r2SCAN+rVV10 predicts that the band of the O-H stretch of hydrogen-bonded OH bonded to Si (one mode per cell) at the reacting site after the step O-SiMe3* + InMe3 → O-InMe2* + SiMe4 (earlier: SiMe3(NMe2) binds at O-H and loses NMe2 as HNMe2) on hydroxylated (101) face of α-cristobalite SiO2 with 4.9 OH nm⁻² present as single silanols (cell covering 1.6 square nanometres) (remark: the product may have lower forms) has an avg. bond length (stretching bonds) of 0.979 angstrom, a k_∥ (Cartesian, interatomic, along the bond) of 42.5 eV/Å² and a H···O hydrogen-bond length of 2.02 angstrom.

r2SCAN+rVV10 gives the band of the Si-N stretch of NH2 bonded to Si (mixed with the motion of the slab's own bonds; one mode per cell) at the reacting site after the step N-HfCl3* + N2H4 → N-HfCl2(NHNH2)* + HCl (earlier: HfCl4 binds at N-H and loses Cl as HCl) on β-Si3N4(0001) with 6.0 NH2 and 6.0 NH per nm² (1.5 nm² cell) (remark: the product may have lower forms) an avg. bond length (stretching bonds) of 1.705 angstrom, a k_∥ (Cartesian, interatomic, along the bond) of 22.9 eV/Å² and a contribution of the assigned motion to the band of 70 %.